{"compound": "BaAl2PtSi", "space_group": "I4mm", "method": "DFT-PBEsol", "formation energy [eV/atom]": -0.72}
{"compound": "V4Cr", "space_group": "I4/m, tetragonal", "method": "PET-OMat-S (machine-learned potential)", "formation energy [eV/atom]": -0.03}
{"compound": "Zn4Ag4Ge", "space_group": "I4/mmm, tetragonal", "method": "DFT-PBEsol", "formation energy [eV/atom]": 0.01}
{"compound": "Ta4AlGe", "space_group": "I422, tetragonal", "method": "DFT (LDA)", "formation energy [eV/atom]": -0.27}
{"compound": "NaLaRuH6", "space_group": "F-43m, cubic", "method": "DFT (LDA)", "remark": "doubtful: it includes the strain energy of another functional's geometry", "formation energy [eV/atom]": -0.64}
{"compound": "Mg2ScZn", "space_group": "P4mm, tetragonal", "method": "DFT-HSE06", "remark": "doubtful: it includes the strain energy of another functional's geometry", "formation energy [eV/atom]": -0.14}
{"compound": "Ga2PAs", "space_group": "Cm, monoclinic", "method": "DFT (LDA)", "formation energy [eV/atom]": -0.36}
{"compound": "Zr3NiN", "space_group": "Cmcm", "method": "DFT (LDA)", "remark": "doubtful: it includes the strain energy of another functional's geometry", "formation energy [eV/atom]": -1.16}
{"compound": "MgCdSeS", "space_group": "P1, triclinic", "method": "DFT-PBEsol", "formation energy [eV/atom]": -0.91}
{"compound": "CuAl2-type RhZr2", "method": "DFT-r2SCAN", "formation energy [eV/atom]": -0.59}
{"compound": "ScZr2Zn", "space_group": "I-4m2, tetragonal", "method": "DFT-PBEsol", "formation energy [eV/atom]": -0.10}
{"compound": "Y3Sc2GaN6", "space_group": "P4/mmm, tetragonal", "method": "DFT-PBEsol", "formation energy [eV/atom]": -1.50}